Simulation summary

scalar-relativistic r²SCAN predicts that the nitrogen–vanadium neutral-atom pair in isolation (lowest electronic state located, positive if the negative end points away from V) has a dipole moment at a separation of 0.35 Å of 0.66 D, a dipole moment at a separation of 0.4 Å of -0.29 D, a dipole moment at a separation of 0.45 Å of -1.56 D, a dipole moment at a separation of 0.5 Å of -2.20 D, a dipole moment at a separation of 0.6 Å of -2.95 D and a dipole moment at a separation of 0.7 Å of -3.18 D.
ωB97M-V without VV10//ωB97X-D3(BJ) gives gaseous RhMe (name: methylrhodium) (remark: a ground state's spin is unsure) a μ_tot of 2.03 D.
ωB97M-V without VV10//ωB97X-D3(BJ) predicts that gaseous InMe2(SH) (name: dimethyl(sulfanyl)indium) has a μ_tot of 2.44 D.
ωB97M-V without VV10//ωB97X-D3(BJ) predicts that gaseous Mn(OAc) (name: (acetato)manganese) has a μ_tot of 0.80 D.
ωB97X-D3(BJ) predicts that gaseous WO2ClI has a μ_tot of 2.25 D.
scalar-relativistic r²SCAN gives the phosphorus–thallium neutral-atom pair in isolation (lowest electronic state located, positive if the negative end points away from Tl) a dipole moment at a separation of 1.2 Å of 1.15 D, a dipole moment at a separation of 1.3 Å of 1.39 D, a dipole moment at a separation of 1.4 Å of 1.65 D, a dipole moment at a separation of 1.5 Å of 1.93 D, a dipole moment at a separation of 1.6 Å of 2.21 D and a dipole moment at a separation of 1.8 Å of 2.74 D.
ωB97M-V without VV10//ωB97X-D3(BJ) gives gaseous RuO2H2 (name: dihydridodioxoruthenium) a μ_tot of 0.86 D.
ωB97M-V without VV10//ωB97X-D3(BJ) gives gaseous MoFCl3 (name: trichlorofluoromolybdenum) a μ_tot of 0.18 D.
ωB97M-V without VV10//ωB97X-D3(BJ) predicts that gaseous SnH2(CF3) (name: dihydrido(trifluoromethyl)tin) has a μ_tot of 2.55 D.
ωB97M-V without VV10//ωB97X-D3(BJ) predicts that gaseous C2F3Br (name: bromotrifluoroethylene) has a μ_tot of 0.65 D and an orientationally averaged static electronic polarizability of 7.33 Å^3.
ωB97X-D3(BJ) gives gaseous RuH(cyclo[NSiH2NHSiH2])(dmbd)(CO)2 (dmbd: 2,3-dimethylbutadiene) a μ_tot of 5.00 D.
PBE0-D3(BJ) gives gaseous W(CF3)Cl5 a molecular dipole of 1.73 D, an energy of the highest occupied molecular orbital of -8.59 eV, a theoretical ε_LUMO − ε_HOMO of 3.54 eV, a zero-point vibrational correction of 54.6 kJ/mol, a standard absolute molar entropy, 298 K of 489 J/(mol K) and a strongest IR band position (harmonic) of 1148 cm^-1.